Q: What does HSE give for TiCoAgCu (P4mm) (at 6 GPa)?
A: The calculated band gap is 0.00 eV.

Q: What does r²SCAN give for ScAlN2 (R3m) (at 6 GPa)?
A: The lowest optical phonon frequency at Γ (imaginary shown as negative) is 164.4 cm⁻¹, the lattice thermal conductivity at 300 K, averaged over x, y and z is 88.64 W m-1 K-1, the lattice thermal conductivity κ_⊥ (normal to c) at 300 K is 105.5 W m-1 K-1, the lattice contribution to the c-axis thermal conductivity at 300 K is 54.86 W m-1 K-1 and the direction-averaged lattice contribution to the thermal conductivity at 300 K with every element isotopically pure is 88.71 W m-1 K-1.

Task: estimate the GFN1-xTB (tight binding) result for Ga4PAs2Sb (R3m).
Answer: K_0 59 GPa

Q: What does r²SCAN give for Mg2Sn2Se3Te (Cm) ((100) plane strained biaxially by -1%)?
A: The V/N is 25.5 Å³ per atom.

Task: estimate the HISS result for Cs2PuBr6 (P-3m1).
Answer: calculated band gap 2.93 eV

Task: estimate the GFN1-xTB (tight binding) result for ZrW2S5Se (Cm) (at 3 GPa) (remark: doubtful: it relaxed to a cell whose proportions differ from the given one's by over 8%).
Answer: V/N 17.8 Å³ per atom

Task: estimate the GGA-PBEsol result for Cu2ZnGeS2Te2 (Fmm2) (pressurized to 4 GPa) (remark: without LO-TO splitting).
Answer: ω_max(Γ) 332 cm⁻¹

Task: estimate the HSE result for Pt2CoIn (P4/mmm) (remark: without LO-TO splitting).
Answer: ω_max(Γ) 201 cm⁻¹